Calculated properties

Crystal & System & Method & Remark & V 2p3/2 core-level binding energy (CLBE, from the surface's pre-adsorption vacuum level, aligned to one measured peak) [eV] \\
\hline
β-Si3N4(0001) with 6.0 NH2 and 6.0 NH per nm² & V atom (in C6H14O3V; bonded to 3 O, and to N of the surface) of the adsorbed product of the step N-H* + VO(OiPr)3 → N-VO(OiPr)2* + iPrOH, coverage 0.67 per nm² & r2SCAN ΔSCF on r2SCAN+rVV10 geometries & its lab check passed, but had no case like this; its calibration, in a metal, may not carry over; the product may have lower forms; less sure, as electrons probably drifted into a level that the hole pulls down; less sure for a transition metal in a compound & 520.42 \\
α-cristobalite SiO$_2$ (101) with silanol number α$_{OH}$ = 4.9 nm⁻² (single silanols) & V atom (in C6H16O4V; bonded to 4 O, and to O of the surface) of the adsorbed product of the step O-VO(OiPr)2* + H2O → O-V(OH)2(OiPr)2* (earlier: VO(OiPr)3 binds at O-H and loses OiPr as iPrOH), θ = 0.61 nm⁻² & r2SCAN ΔSCF on r2SCAN+rVV10 geometries & its lab check passed, but had no case like this; its calibration, in a metal, may not carry over; the product may have lower forms; less sure, as electrons probably drifted into a level that the hole pulls down; less sure for a transition metal in a compound & 523.54 \\